[r2SCAN] tetragonal Fe₂Hf₃ [P4/mmm]: energy of formation = -0.08 eV/atom
[r2SCAN] tetragonal BiMgPd₁₄ [P4/mmm]: energy of formation = -0.19 eV/atom